Crystal & Space group & Method & Result \\
\hline
Sn2PtNiLa & P21/m & r2SCAN & unscreened free-electron (Drude) plasma energy 4.07 eV; lowest bare plasma energy over all polarisations 2.96 eV; lowest bulk plasmon energy 12.98 eV; plasmonic quality factor −ε1/ε2 at 633 nm 0.14; solar absorptance of an opaque sample 44 %; daylight transmittance of a 10 nm film 35 % \\
TiZrCSe & P-6m2 & r2SCAN & unscreened free-electron (Drude) plasma energy 2.61 eV; lowest bare plasma energy over all polarisations 2.02 eV; lowest bulk plasmon energy 8.57 eV; solar absorptance of an opaque sample 49 %; daylight transmittance of a 10 nm film 40 %; width of the photon-energy range with hyperbolic dispersion 0.00 eV \\